formula & system & method & result \\
\hline
Rh(111)-mediated fragmentation of Zn(C$_2$H$_5$)* into Zn* and C$_2$H$_5$* & - & rev-vdW-DF2 & Zn-C distance in the transition state (breaking bond) 2.10 Å; magnitude of the transition state's imaginary frequency (rigid slab) 116 cm-1; net Bader charge on the adsorbate in the transition state 0.28 e; zero-point correction to the forward barrier -0.05 eV \\
elementary step *Zn(C$_2$H$_5$) + *H → *Zn + *C$_2$H$_6$ over Ni(111) & - & rev-vdW-DF2 & Zn-C distance in the transition state (breaking bond) 2.17 Å; C-H distance in the transition state (forming bond) 1.67 Å; magnitude of the transition state's imaginary frequency (rigid slab) 1003 cm-1; net Bader charge on the adsorbate in the transition state 0.32 e; zero-point correction to the forward barrier -0.08 eV \\
elementary step Zn(C$_2$H$_5$)$_2$* → Zn(C$_2$H$_5$)* + C$_2$H$_5$* on Ir(111) at an Zn precoverage of 15.5 nm⁻² & in-plane cell area 1.03 nm² & rev-vdW-DF2 & Zn-C distance in the transition state (breaking bond) 2.30 Å; magnitude of the transition state's imaginary frequency (rigid slab) 46 cm-1; net Bader charge on the adsorbate in the transition state -0.17 e; zero-point correction to the forward barrier -0.01 eV \\